Computed values

transition-state theory on optB88-vdW//r²SCAN+rVV10 (no better than guessing on published processes) run on amorphous Si3N4 bearing 4.3 NH2 and 4.3 NH nm⁻² compared with amorphous SiO2 bearing 4.1 OH nm⁻², initial uptake of HfCl4 after the inhibitor bis(dimethylamino)dimethylsilane (100 Pa; a full layer wherever it stays), p_precursor = 10 Pa (remark: r2SCAN+rVV10 missed its lab check on sticking probabilities; first steps on ideal surfaces, not a film's selectivity; one patch of a glass that a learned potential made; the slab has a lower form; this approach missed its lab check on selectivity; uptake on Si3N4 may be too high; uptake on SiO2 is rough) finished: log10 of the uptake rate on Si3N4 over that on SiO2 (150 °C) = 0.0, log10 of the uptake rate on Si3N4 over that on SiO2 (250 °C) = 0.4, log10 of the uptake rate on Si3N4 over that on SiO2 (350 °C) = 0.9